First-principles data

Within HSE06, ordered Ba0.5Sr0.5 (Cmmm) (remark: without LO-TO splitting) is found to have a maximum zone-center phonon frequency (no LO-TO splitting) of 85 cm-1.

HfMo3C2N2 (P-3m1) was studied in MACE-MPA-0 (machine-learned potential), where its enthalpy of formation equals -0.26 eV per atom.

Sr2Mn2OTe2F2 (I4/mmm) (uniaxial strain ∥ [110]: -1.5%) was studied in PBEsol, where its frequency of the lowest Γ-point optical mode (negative values denote imaginary frequencies) equals 64.17 cm-1.

Within r2SCAN, Mg2CdSc6In3 (C2/m) (-1.2% biaxial strain in the (100) plane) (remark: without LO-TO splitting) is found to have a maximum zone-center phonon frequency (no LO-TO splitting) of 287 cm-1.

Within r2SCAN, barium aluminum niobate (Fm-3m) (pressurized to 3 GPa) is found to have an a of 7.932 Å, a theoretical density of 6.529 g/cm^3, a nearest-neighbor distance averaged over all atoms of 2.134 Å, a minimum first-shell coordination distance d_min of Al of 1.960 Å, a distance from Al to its farthest first-shell neighbor of 1.960 Å and a relative change in volume ΔV/V_0 of -1.631 %.

Within MVS, CsAgTe (P63/mmc) is found to have a theoretical minimum direct band gap of 1.839 eV.

Within PBEsol, PtPd5 (P-6m2) (cell parameters taken from PtAg5) (remark: doubtful) is found to have an electron-phonon coupling parameter of 0.905.

Ta2ZrN3 (P-62c) was studied in PBEsol, where its room-temperature resistivity equals 23.2 μΩ-cm.